PBEsol run on Au4TeSeS6 (P1) finished: formation energy per atom = 0.09 eV per atom
PBEsol run on TmAgS2 (R-3m, rhombohedral) finished: formation energy per atom = -1.19 eV per atom
r2SCAN run on Au4Cr (C2/m, monoclinic) (remark: doubtful: it includes the strain energy of another functional's geometry) finished: formation energy per atom = -0.05 eV per atom
r2SCAN run on Bi2Te3 (Fdd2, orthorhombic) (remark: doubtful: it includes the strain energy of another functional's geometry) finished: formation energy per atom = -0.14 eV per atom [experiment: Bi2Te3 (R-3m): formation enthalpy = -77.38 kJ/mol (273 K, metal solution calorimetry)]
HSE06 run on Lu6TeO12 (R-3, rhombohedral) finished: formation energy per atom = -3.25 eV per atom
PBEsol run on K2CAs2 (I4/mmm, tetragonal) finished: formation energy per atom = 0.20 eV per atom
BEEF-vdW run on In2B2As3P (Fmm2, orthorhombic) (remark: doubtful: it includes the strain energy of another functional's geometry) finished: formation energy per atom = 0.20 eV per atom
SevenNet-0 (machine-learned potential) run on PbSnZnSe3 (I4mm) finished: formation energy per atom = -0.46 eV per atom
PET-MAD-S 1.6 (machine-learned potential) run on C8H4P2 (P2_1/c, monoclinic) (remark: doubtful: it includes the strain energy of another functional's geometry) finished: formation energy per atom = 0.31 eV per atom
SCAN run on CrMo2WC4 (Cm, monoclinic) (remark: doubtful: it includes the strain energy of another functional's geometry) finished: formation energy per atom = -0.06 eV per atom
AM05 run on Si3NbC2N2 (R3m) (remark: doubtful: it includes the strain energy of another functional's geometry) finished: formation energy per atom = -0.24 eV per atom
r2SCAN run on Ni5CoFe6 (P2/m, monoclinic) (remark: doubtful: it includes the strain energy of another functional's geometry) finished: formation energy per atom = -0.07 eV per atom